InGa2Al3P6 [#5] / MS-PBEl / calculated smallest direct gap 2.078 eV
ScIrGa2 [#63], (110) surface plane, 7.7-Å-thick slab / r2SCAN / surface energy 1.82 J/m2
MgMn6P4 [P-6m2], neutral P vacancy (9-fold site), 33-atom cell / r2SCAN / density of states within about 0.4 eV of the Fermi level 0.498 states/eV per atom / spin polarisation near the Fermi level 0.86 % / net spin moment of the cell 45.29 μB / largest spin moment on one atom 2.815 μB
Ca2Pd2Au3 [C2/m] / LDA / calculated band gap 0.00 eV
YSc2WHf3N8 [C2/m] / MACE-MPA-0 (machine-learned potential) / formation energy -1.59 eV/atom
SrPdTe [#187], (11-20) surface plane, 4.6-Å-thick slab / r2SCAN+SOC / ionization potential 4.02 eV
ordered Zr0.5Ti0.5I2, Ta dopant on a Zr site (TaZr) in a sheet, 1 of 6 replaced / HISS (remark: doubtful) / calculated widest gap near the Fermi level 1.138 eV / calculated gap between filled and empty levels 1.138 eV
FeNiCu2 [P4mm] / PET-OMat-S (machine-learned potential) / volume 11.5 Å³/atom